First-principles data

threefold vacancy beside Sr in HfO2 at Δμ(O) = −2 eV was studied in r2SCAN (Freysoldt) (remark: Fermi level 2 eV below the conduction edge), where its formation energy E_f equals 2.82 eV.

CsIrPb4 in P4/nbm was studied in GGA-PBE, where its crystal density equals 8.94 g/cm3, its formation energy ΔE_cp relative to the most competing phases equals 61 meV per atom, its cohesion energy equals 3.36 eV per atom and its density of states at the Fermi energy equals 0.21 per eV per atom.